DFT results

CsCl-type lithium fluoride, at 6 GPa by SevenNet-l3i5 (machine-learned potential) → enthalpy difference with respect to the B1 phase 265.8 meV per atom
WC-type tantalum monocarbide, at 3 GPa by r2SCAN (remark: doubtful: it includes the strain energy of another functional's geometry) → enthalpy difference with respect to the B1 phase 446.8 meV per atom
barium monoselenide [P63/mmc, no. 194], at 0.5 GPa, started as wurtzite by PBEsol (remark: doubtful: it includes the strain energy of another functional's geometry) → enthalpy difference with respect to the B1 phase 163.0 meV per atom
germanium monoselenide [Ibam, no. 72], at 2 GPa by revTPSS (remark: doubtful: it includes the strain energy of another functional's geometry) → enthalpy difference with respect to the B1 phase 99.24 meV per atom